First-principles data

We ran DFT-r2SCAN on Ag₃Bi₃AlS₈ (space group No. 166) and found that its Ag-site Vzz is -1.03 ×10²¹ V/m², its EFG asymmetry parameter η at the Ag site is 0.11, its Bi-site Vzz is 5.79 ×10²¹ V/m², its EFG asymmetry parameter η at the Bi site is 0.57, its magnitude of the Bi quadrupole coupling constant is 59.1 MHz and its highest nuclear quadrupole resonance frequency of bismuth is 9.59 MHz.
We ran r2SCAN+U on Bi₂MgMnO₆ (space group No. 146) and found that its Mg-site Vzz is 0.53 ×10²¹ V/m², its EFG asymmetry parameter η at the Mg site is 0.00, its magnitude of the Mg quadrupole coupling constant is 2.56 MHz, its highest nuclear quadrupole resonance frequency of magnesium is 0.769 MHz, its Mn-site Vzz is 0.51 ×10²¹ V/m² and its EFG asymmetry parameter η at the Mn site is 0.01.